Computed values

SnGeSe₂S₂, two-dimensional (2D) nanosheet by PBE+D3+SOC (remark: doubtful: it includes the strain energy of another functional's geometry) → energy of mixing from SnGeSe4 and SnGeS4 as such sheets -3.044 meV/atom